Simulation summary

α-cristobalite SiO2(101) with 4.9 single silanols per nm², band of the bend of OH bonded to Si (the highest in wavenumber of 3 such; 2 modes per cell) at the reacting site after the step Ge-O-H* + HfCl4 → Ge-O-HfCl3* + HCl (earlier: GeCl4 binds at O-H and loses Cl as HCl, then H2O replaces the grafted group's Cl with OH, releasing HCl (three times)), 1.6 nm² cell / r²SCAN+rVV10 (remark: such values missed their lab check in r2SCAN+rVV10; the product may have lower forms) / harmonic wavenumber of the band's lowest mode: 1030 cm-1 / harmonic wavenumber of the band's highest mode: 1047 cm-1